Calculated properties

KNa2TlBr4 in Imma / r2SCAN+rVV10 / E_f -1.61 eV/atom